When Y$_3$ONTe$_2$ (Pnma, #62) is calculated with r2SCAN, the electron effective mass along the b axis is 0.29 m₀ and the m$_e$*[100] is 5.3 m₀.
When CdMg$_2$Cs$_3$F$_9$ (P$\bar{3}$m1, #164) is calculated with r2SCAN, the m$_e$* (∥ ab) is 0.66 m₀ and the m$_e$* along c is 0.75 m₀.
We ran r2SCAN on AlAgBaF$_6$ (P312, #149) and found that its m$_e$* (∥ ab) is 0.60 m₀ and its m$_e$* along c is 0.70 m₀.
We ran r2SCAN on Y$_5$La$_{11}$O$_{24}$ (C2, #5) and found that its electron effective mass along a direction 21° from [101] is 0.70 m₀ and its electron effective mass perpendicular to that direction is 0.68 m₀.
When CsCr2Cl6 (P-31m) is calculated with r2SCAN+U+rVV10, the m$_e$* (∥ ab) is 9.2 m₀ and the m$_e$* along c is 42 m₀.
When RbAs$_4$O$_6$I (P6/mmm, #191) is calculated with r2SCAN+rVV10, the m$_e$* (∥ ab) is 0.43 m₀ and the m$_e$* along c is 1.0 m₀.
When CdInO$_5$As (C2/c, #15) is calculated with r2SCAN, the electron effective mass along the b axis is 0.27 m₀, the electron m* at 4° relative to the a–b plane normal is 0.30 m₀ and the electron effective mass along a direction 4° from [100] is 0.33 m₀.
When NiMgKIO$_6$ (P312, #149) is calculated with r2SCAN, the m$_e$* (∥ ab) is 0.67 m₀ and the m$_e$* along c is 1.0 m₀.
When Y$_2$GeBr$_2$ (R$\bar{3}$m, #166) is calculated with r2SCAN+rVV10, the m$_e$* (∥ ab) is 0.25 m₀.
When ReLiNa$_4$O$_6$ (C2/m, #12) is calculated with r2SCAN, the effective mass of conduction electrons along a direction inclined 16° to the reciprocal lattice vector a* is 1.8 m₀, the electron effective mass along the b axis is 2.0 m₀ and the electron effective mass along a direction 16° from [001] is 3.2 m₀.
When mercury sulfide (HgS) (Pmmn, #59) is calculated with r2SCAN+rVV10, the m$_e$*[100] is 0.065 m₀, the m$_e$* along c is 0.14 m₀ and the electron effective mass along the b axis is 0.16 m₀. In experiments on HgS (sphalerite, F-43m), the electron mass is 0.045 m_e. In experiments on HgS (β, F-43m), the electron mass is 0.028 m_e.
When SnNa$_2$K$_3$As$_3$ (Cmce, #64) is calculated with r2SCAN+rVV10, the m$_e$*[100] is 0.18 m₀, the electron effective mass along the b axis is 0.20 m₀ and the m$_e$* along c is 0.22 m₀.
We ran r2SCAN on Al$_3$KGe$_2$O$_9$ (P6$_3$/mmc, #194) and found that its m$_e$* (∥ ab) is 0.49 m₀ and its m$_e$* along c is 0.45 m₀.
When La$_2$GeO$_7$C (P$\bar{1}$, #2) is calculated with r2SCAN, the electron effective mass along a direction 12° from [001] is 5.7 m₀, the effective mass of conduction electrons along a direction inclined 18° to the reciprocal lattice vector a* is 20 m₀ and the effective electron mass at 15° to the b* axis is 36 m₀.
When yavapaiite-type BaZrP$_2$O$_8$ is calculated with r2SCAN, the electron effective mass along the b axis is 0.93 m₀, the m$_e$* (⊥ ab) is 5.9 m₀ and the m$_e$*[100] is 35 m₀.
We ran r2SCAN on PuBiNa$_2$O$_6$ (R3, #146) and found that its m$_e$* (∥ ab) is 6.7 m₀ and its m$_e$* along c is 5.0 m₀.